Simulation summary

formula  space group  case  functional  remark  result
cyclo[C(O)CCH2CHCHCCHCH]* + O* → cyclo[C(O)CCHCHCHCCHCH]* + OH* on Rh(100)  -  -  harmonic transition-state theory on rev-vdW-DF2  this method missed its lab check on barriers  log10 of the forward rate constant in site⁻¹ s⁻¹ at 200 °C and unit coverages 3.8; log10 of the forward rate constant in site⁻¹ s⁻¹ at 300 °C and unit coverages 5.4; log10 of the forward rate constant in site⁻¹ s⁻¹ at 400 °C and unit coverages 6.6; common logarithm of the rate constant of the back reaction in s⁻¹ per site, at 300 °C and unit coverages 4.3
am-Al2O3 with a surface OH concentration of 7.2 per nm²  -  C atom (bonded to H, 2 C and Hf; one of 8 alike) of intact adsorbed Hf(MeCp)2Me(OMe), adsorbed at an areal density of 0.45/nm²  PBEsol ΔSCF on r2SCAN+rVV10 geometries  its lab check passed, but had no case like this; one small patch, and a learned potential made the glass; the surface is metastable, as it has a lower form; a bond of the surface opens  binding energy Eb of the carbon 1s level with respect to the vacuum level of the surface without adsorbates (calibrated to one measured line) 289.45 eV
bare Ir(111)  -  band of the bend of SiH bonded to three Ir (the lower in wavenumber of 2 such; one mode per cell) at the reacting site after the step SiH2Cl* → SiH2* + Cl* (earlier: SiH2Cl2 dissociates at its bond to Cl), 1.0 nm² cell  rev-vdW-DF2  not checked against measurements; one H had left the Si atom beforehand, which the equation doesn't show; the product may have lower forms  IR intensity per cell with the field normal to the surface 0.0 km/mol
HfO2(001) (monoclinic, hydroxylated, bridging OH at 7.6 nm⁻²)  -  surface Hf atom (bonded to 6 O, and to Cl of the adsorbate; 1.1 Å below the adsorbate-free surface's top heavy atom; one of 2 alike) beside reacted AlCl3 (split into AlCl2 (on Hf and O) and Cl (on Hf)), adsorbed at an areal density of 0.95/nm²  PBEsol ΔSCF on r2SCAN+rVV10 geometries  its lab check passed, but had no case like this; other products may be lower; less sure for a transition metal in a compound  Hf 4f7/2 BE shift from the substrate signal -0.03 eV
amorphous In-Zn-O with In:Zn = 5:1  -  Zn atom (bonded to 4 O; 2.72 Å from the defect) at an O vacancy (charge +2; the missing O was bonded to 2 In and 2 Zn; nearest metals Zn at 2.3 Å, In at 2.4 Å, In at 2.4 Å, Zn at 2.7 Å and In at 3.8 Å)  HSE06 on r2SCAN geometries  such values missed their lab check; a learned potential made the glass; the sign means little, as η is near 1  ⁶⁷Zn NMR quadrupolar coupling parameter C_Q -32.1 MHz
Ru-for-Al substitution at the NiAl(110)‖bcc-Ta(110) coincidence interface  -  minimum-energy site, one solute / 0.70 nm², 2:3 surface supercell match, θ = 0°, Ta strains 0.1% and 0.1%  r²SCAN  an idealized interface, with no sites tried inside the Ta  r_min(Ru–Ta) measured from the solute 2.50 Å; r_min(Ru–Ni) measured from the solute 2.53 Å; r_min(Ru–Al) measured from the solute 2.79 Å; Bader charge of solute Ru -0.86 e; V_Voronoi of the Ru solute 13.7 Å³
Si(100)-(2×1), with one Br on each dimer atom  -  etch step (*Si)2(*SiBr)SiBr + Cl(g) → (*Si)2SiBrCl + *SiBr• (Cl• breaking the Si-Si dimer bond), 1.18 nm² cell  transition-state theory on HSE06-D3(BJ)//r2SCAN+rVV10 with a ωB97M-V cluster correction  r2SCAN+rVV10 missed its lab check on barriers; a barrierless path may exist; semilocal DFT tends to lower or remove radicals' barriers  log10 k (k in s⁻¹) at 25 °C, starting from the adsorbed state 4.3; log10 k (k in s⁻¹) at 250 °C, starting from the adsorbed state 7.8; log10 k (k in s⁻¹) at 600 °C, starting from the adsorbed state 9.7
a rearranged form of bare monoclinic ZrO2(001), after adsorbing 5.6 HBr per nm²  -  1.07 nm² cell  rev-vdW-DF2//r2SCAN+rVV10  a rebuilt layer, which a real surface needn't reach  shift of the vacuum level from the unmodified surface, relative to the potential deep in the slab 0.25 eV
transfer of one phosphorus atom from adsorbed Mo(NH3)P to the Mo/N-terminated β-Mo2N(001) surface to leave adsorbed Mo(NH3)  -  -  r2SCAN+rVV10//rev-vdW-DF2  this method puts whole depositions too far uphill  energy of reaction with all species adsorbed separately 0.22 eV
one selenium atom on free-standing monolayer hexagonal BN with a Stone–Wales defect  -  the relaxed defect's faces differ, one named the top side  transition-state theory on RPBE-D3(0) on r2SCAN+rVV10 geometries  not checked against measurements; bonds of the sheet break open; new bonds form within the sheet; a lower site may be missing; the atom heals the defect; the atom probably desorbs more easily than it passes; rough, by a factor of ten or more; no tunnelling  log10(k / s⁻¹) for passage through the sheet from the landing site on approach from above, 25 °C -53.7; log10(k / s⁻¹) for passage through the sheet from the landing site on approach from above, 400 °C -17.0
amorphous In-Ga-Zn-O (In:Ga:Zn = 2:1:3)  -  In atom (bonded to 5 O at 2.09 to 2.25 Å), pristine, quenched model 4  LAK on r2SCAN geometries  such values missed their lab check, which had only other elements; a learned potential made the glass; the sign means little, as η is near 1  ¹¹⁵In quadrupolar coupling constant C_Q 157 MHz
monoclinic (P21/c) Hf0.25Zr0.75O2 with Ba on 3.12% of the cation sites and compensating vacancies on 1.56% of the O sites  -  stress-free, one quasi-random Zr24Hf7BaO63 cell  r²SCAN  not checked against measurements  direction-averaged optical permittivity 4.77
interstitial O near the interface of SiO2 on Si0.75Ge0.25(001) strained to Si  -  1.8 Å from interface 1 inside Si0.75Ge0.25, charge-dependent bonding: 2 Si at 0, 2 Si at -2  HSE06  one site in one model; one charge is only metastable; its rebonding leaves an atom further out short of a bond; its depth differs with its charge; this method missed its lab check  thermodynamic charge-state transition energy (-1/-2) from the valence band top of Si0.75Ge0.25 1.07 eV; trap level (-1/-2) below EC of Si0.75Ge0.25 -0.16 eV; thermodynamic charge-state transition energy (-1/-2) measured from the valence band top of amorphous SiO2 4.86 eV; energy from the -1/-2 transition level up to the amorphous SiO2 CBM 2.61 eV
H diffusion along the coincidence interface of Rh(111) with two sheets of graphene  -  13:16 coincidence cell, 13.9° rotation, graphene strained -1.6% and -1.6%  RPBE+D4  the same calculation in r2SCAN missed its lab check; an idealized interface; its electronic state is unsure; its dispersion energy is unsure  segregation energy relative to the most stable site in bulk Rh (negative = favourable) -0.52 eV
palladium silicide  P-62m  free-standing [0001] nanowire (d = 1.24 nm), 30-atom Pd20Si10 repeat unit, axial transport at 300 K  RPBE on rescaled r2SCAN geometries  not checked against measurements  ballistic conductance Gb 5.05 G₀; ballistic conductance per unit cross-sectional area 0.315 ×10¹⁵ S/m²; specific ballistic conductance (G/A) divided by its bulk value 0.662; electrical conductivity normalized to the bulk value for the same constant relaxation time 0.370
β-gallia  -  Fe incorporated on the Ga sublattice next to Hf incorporated on the Ga sublattice (Fe_Ga–Hf_Ga), charge +1, spin 5/2, on the Ga site with 6 O at a mean 2.00 Å and the Ga site with 6 O at a mean 2.00 Å, about C1 symmetry, nucleus: O with 3 Ga at 1.87 to 2.10 Å and 1 Fe at 2.05 Å, 2.05 Å from the atom with the most spin  DD-PBE0 on HSE06 geometries  -  ¹⁷O Fermi contact term -9.95 MHz; ¹⁷O dipolar hyperfine coupling T (A∥ = a_iso + 2T) -2.92 MHz; nuclear quadrupole coupling constant of ¹⁷O -2.57 MHz; integrated spin magnetization in the atom's Voronoi volume 0.087 electrons
antiparallel bilayer of H-WTe2 on SnS2 in AbC AcA stacking  -  anion positions in capital letters, lowest plane first, strained to remove the lattice mismatch  r2SCAN+rVV10  not checked against measurements; rough, as the gap is nearly or fully closed  VB edge position at K relative to E_vac on the upper side -4.965 eV; layer 1 character of the valence-band maximum (bottom layer = 1) 1 %; layer 2 character of the valence-band maximum (bottom layer = 1) 99 %; conduction band minimum at M relative to the top vacuum level -4.825 eV; share of the CBM partial charge density in layer 1 from the bottom 93 %; share of the CBM partial charge density in layer 2 from the bottom 7 %
hexagonal La2O3(0001) hydroxylated to 10.0 OH/nm²  -  reaction OH* + tBuOH → OtBu* + H2O (surface group's replacement), lateral cell area of 1.20 nm²  r2SCAN+rVV10  -  ZPE shift of the initial-state adsorption energy (before reaction) 0.02 eV
amorphous Ga-Zn oxide (Ga:Zn = 2:1)  -  O atom (bonded to 3 Ga at 1.84 to 1.93 Å) (the higher in coupling of 2 such), defect-free, quenched sample 5  r2SCAN with semicore states  such values missed their lab check; a learned potential made the glass  ¹⁷O quadrupole coupling C_Q (eQV_zz/h) 5.83 MHz
SiH4 adsorbed on Si-terminated NbSi2(10-12) precovered with 7.8 CH3O per nm²  -  1.53 nm² cell  r2SCAN+rVV10//rev-vdW-DF2  the same calculation in rev-vdW-DF2 missed its lab check on clean surfaces; the surface itself rearranges; an adsorbed state may be short-lived; it may split as it lands  E_ads (negative if bound) -0.18 eV
amorphous In-Ga-Zn-O (In:Ga:Zn = 1:1:4)  -  O atom (neighbours Ga at 1.86 Å (which has 4 O), Zn at 1.93 Å (4 O), In at 2.13 Å (3 O); 2.64 Å from the defect) at an O vacancy (charge 0; the missing O was bonded to 1 In and 2 Zn; nearest metals Zn at 1.6 Å, Zn at 1.7 Å, In at 1.8 Å, Zn at 2.8 Å and In at 3.0 Å)  r²SCAN  such values missed their lab check; a learned potential made the glass  ¹⁷O quadrupole coupling C_Q (eQV_zz/h) 4.25 MHz; asymmetry parameter η of the electric field gradient tensor 0.72
O_i point defect near the interface of a-HfO2 on a-In2O3  -  distance to interface 1 = 3.1 Å, in a-HfO2, CN(Hf) = 3 at q = 0, CN(Hf) = 3 at q = -2  HSE06  one site in one model; its depth differs with its charge  net spin moment, q = -1 1 μ_B; shortest interatomic distance from the O atom to a bonded neighbour, Hf, charge state -1 1.985 Å; partial charge of the oxygen atom from intrinsic atomic orbitals, charge state -1 -0.75 e; Hirshfeld spin moment of the O atom carrying the most spin, charge state -1 0.59 μ_B
F/AlN(0001) at θ = 0.75 F per surface Al  -  surface Al atom (bonded to F and 3 N; 1.7 Å below the adsorbate-free surface's top heavy atom) beside intact adsorbed GaMe3, adsorbed at an areal density of 1.00/nm²  r2SCAN ΔSCF on r2SCAN+rVV10 geometries  its lab check passed, but had no case like this; the slab has an unscreened polarization field; the slab's own field lowers the top's lines by roughly 0.55 eV against the substrate's; its calibration, in a metal, may not carry over; at best metastable, as a reacted form is lower; a bond of the surface opens  binding energy Eb of the aluminum 2p3/2 level with respect to the vacuum level of the surface without adsorbates (calibrated to one measured line) 79.60 eV
oxidative addition reaction CoCl2 + SiH2Cl2 → Co(SiH2Cl)Cl3 in the gas phase  -  -  ωB97M-V//ωB97X-D3(BJ)  this method missed its lab check on activation energies  activation enthalpy at 298 K (from separated reactants, sextet path) 402.0 kJ/mol
glassy In2O3  -  O atom (bonded to 3 In at 2.06 to 2.14 Å) (the higher in coupling of 2 such), pristine, quenched model 6  LAK on r2SCAN geometries  such values missed their lab check; a learned potential made the glass  ¹⁷O quadrupole coupling C_Q (eQV_zz/h) 4.77 MHz
a bilayer of GaSe-type Ga2SSe (S-Ga-Ga-Se from the bottom) on HfS2 midway between AbC AbbA and AbC BccB stacking  -  sites lettered from the bottom, anions in capitals, strained to a common lattice  optB86b-vdW  not checked against measurements; sensitive to the choice of valence shells  energy relative to AbC AbbA stacking 21.28 meV per unit cell; vdW gap d_vdW (atomic plane to atomic plane) 3.158 Å
amorphous In-Zn-O with In:Zn = 2:1  -  Zn atom (bonded to 3 O; to 4 O without the defect; 1.99 Å from the defect) at an O vacancy with one H 2.8 Å away (charge -1; as H on metal; the missing O was bonded to 3 In; the metals nearest to the vacant site are In at 1.4 Å, Zn at 2.0 Å, Zn at 2.4 Å, In at 2.5 Å and Zn at 3.2 Å)  LAK on r2SCAN geometries  such values missed their lab check; a learned potential made the glass; the structure isn't a minimum in HSE06; it may ionize in a larger cell; metals trap two of the electrons, and in HSE06 such forms are almost never as stable as charge +1  ⁶⁷Zn NMR quadrupolar coupling parameter C_Q 19.4 MHz
3C-SiC  F-43m  Au on Si's site, 3C polytype, charge -2, spin 1/2, about Cs symmetry, nucleus: Si with 4 C at 1.84 to 1.91 Å, 1.84 Å from the atom with the most spin, mean of 2 alike  HSE06  the isotropic part lacks core polarization  ²⁹Si HFC Axx (principal value of smallest magnitude) 17.5 MHz; median-magnitude eigenvalue of A(²⁹Si) 18.1 MHz; largest-magnitude principal value of the ²⁹Si hyperfine tensor 18.5 MHz
amorphous Ga-Zn-O with Ga:Zn = 1:5  -  O atom (bonded to 4 Zn; 3.61 Å from the defect) at an O vacancy holding one H (charge -1; as H on metal; the missing O was bonded to 2 Ga and 1 Zn; nearest metals Ga at 1.4 Å, Ga at 1.6 Å, Zn at 1.7 Å, Zn at 3.2 Å and Zn at 3.3 Å)  r²SCAN  not checked against measurements; a learned potential made the glass; it may ionize in a larger cell; metals trap two of the electrons, and in HSE06 such forms are almost never as stable as charge +1; without the cell's charged background, about 0.2 eV higher per unit of positive charge; with the core hole its sign may differ  initial-state O 1s core-level shift (CLS) from the mean O binding energy in the defect-free film -0.09 eV; O 1s binding energy shift in the initial-state approximation, relative to the same atom without the defect -0.05 eV
zinc-blende gallium(III) phosphide  F-43m  Ga on the P site (Ga_P), charge -1, spin 1/2, about Cs symmetry, nucleus: P with 4 Ga at 2.35 to 2.41 Å, 3.78 Å from the atom with the most spin, mean of 2 alike  DD-PBE0 on HSE06 geometries  -  integrated spin magnetization in the atom's Voronoi volume 0.044 electrons
As2Se3 with an amorphous structure  -  reaction As-Se + NH3 → As-NH2 + H-Se of one molecule with one As-Se bond, single typical site: bond length 2.5 Å, As under attack with 3 Se neighbors, departing Se with 2 As neighbors and a bond angle of 88°  rev-vdW-DF2 on r2SCAN+rVV10 geometries  the same calculation in r2SCAN+rVV10 missed its lab check on reaction energies; a learned potential made the glass; the attacked bond doesn't fully break  energy of reaction from the separated gas molecule and glass, negative when energetically favored 0.99 eV
interstitial F at the asymmetric 52.2° grain boundary (3 -4 0)/(2 -11 10) (Σ75) in bcc Mo  -  site ranked 92 of 129 from the most stable by a learned potential, 0.67 solute atoms per nm²  RPBE  not checked against measurements  segregation energy relative to the most stable bulk Mo site (negative = bound) -0.69 eV